Computed values

With HISS, we obtain for a Sb atom occupying a Ga lattice site (Sb_Ga) in InGaZnO4 (#10) (ordered cations, spin moment of 0 μB in the +2 charge state and 1 μB in the +1 charge state) (remark: one charge is never the lowest (negative U); such values missed their lab check) a vertical photoionisation energy for electron release from charge state +1 of 2.21 eV and an E_em for hole capture at q = +1 (vertical, if radiative) of 1.84 eV.